Calculated properties

Q: What does r2SCAN+rVV10 give for monoclinic YScHfSe5 (yttrium scandium hafnium selenide) (C2/m)?
A: The volume is 26.4 Å³/atom.